Computed values

Formula & System & Functional & Remark & Defect formation energy at the boundary minus that of the same defect in bulk IrAl [eV] \\
\hline
diffusion of the interstitial O along the coincidence interface of IrAl(110) with Ta-terminated WC-type TaN(0001) & matched at 9:16 surface cells, rotated by 5.9°, TaN strained by -0.4% and -4.2% & r2SCAN & this method missed its lab check; an idealized interface & -3.61 \\